Calculated properties

PdLi2O2 in Immm, O_i, defect formation energy minimized over growth conditions / r2SCAN with HSE06 band edges (remark: further charges may be stable) / defect formation energy at the valence band maximum (q = 0) 1.00 eV / defect formation energy at the valence band maximum (q = -1) 3.20 eV